Simulation summary

hydroxylated monoclinic HfO$_2$ (001) facet with 7.6 μ-OH groups per nm², surface Hf atom (bonded to 6 O, and to N of the adsorbate; 1.1 Å below the adsorbate-free surface's top heavy atom) beside intact adsorbed pyridine, adsorbate coverage of 0.95 per nm² by r2SCAN on r2SCAN+rVV10 geometries -> ground-state q$_{Bader}$(Hf) 2.63 e, Hf Bader charge (core-hole state, incl. hole charge) 2.78 e